First-principles data

rev-vdW-DF2 run on RhH(PF3) adsorbed on Al/Rh-terminated RhAl(110) finished: shortest bond from adsorbate Rh to surface Al = 2.39 Å, shortest bond from adsorbate Rh to surface Rh = 2.79 Å, shortest bond from adsorbate H to surface Rh = 1.71 Å, Rh-P bond length within the adsorbate = 2.17 Å, F-P bond length within the adsorbate = 1.59 Å, Rh-H bond length within the adsorbate = 1.83 Å